Calculated properties

formula; symmetry; theory; remark; result; measured
V6NiBe; Pm-3; r²SCAN; the magnetic order is undecided; "maximum local magnetic moment 0.18 Bohr magnetons; spontaneous magnetization 0.18 T; spin polarization ratio at the Fermi energy (absolute value) 41 %; energy gain of the FM state over the most stable alternative spin configuration 2 meV per magnetic atom"; -
Zn5Be4Fe3Si6O24; No. 1; r2SCAN+U; the magnetic order is undecided; "maximum local magnetic moment 3.38 Bohr magnetons; spontaneous magnetization 0.30 T; energy gain of the FM state over the most stable alternative spin configuration 0.0 meV per magnetic atom"; -
VWTc2; No. 225; r²SCAN; -; "maximum local magnetic moment 0.34 Bohr magnetons; spontaneous magnetization 0.06 T; spin polarization ratio at the Fermi energy (absolute value) 27 %"; -
MoF3; P6322; r2SCAN+U; -; "maximum local magnetic moment 1.75 Bohr magnetons; spontaneous magnetization 0.00 T; energy gain of the FM state over the most stable alternative spin configuration -16 meV per magnetic atom"; MoF3 (distorted ReO3 type, R-3c): ordered moment = 3 μB (for Mo)
MgV3O6; No. 1; r2SCAN+U; -; "maximum local magnetic moment 1.47 Bohr magnetons; spontaneous magnetization 0.52 T; energy gain of the FM state over the most stable alternative spin configuration 2 meV per magnetic atom"; -
YMn2H; No. 5; r²SCAN; -; "maximum local magnetic moment 3.01 Bohr magnetons; spontaneous magnetization 0.00 T; energy gain of the FM state over the most stable alternative spin configuration -286 meV per magnetic atom"; -
Li4NbO4; P2/c; r²SCAN; the magnetic order is undecided; "maximum local magnetic moment 0.08 Bohr magnetons; spontaneous magnetization 0.02 T; spin polarization ratio at the Fermi energy (absolute value) 55 %; energy gain of the FM state over the most stable alternative spin configuration 1 meV per magnetic atom"; -
Mn3Fe3Ge2Te2; No. 12; r²SCAN; -; "maximum local magnetic moment 4.32 Bohr magnetons; spontaneous magnetization 0.63 T; spin polarization ratio at the Fermi energy (absolute value) 17 %; energy gain of the FM state over the most stable alternative spin configuration -25 meV per magnetic atom"; -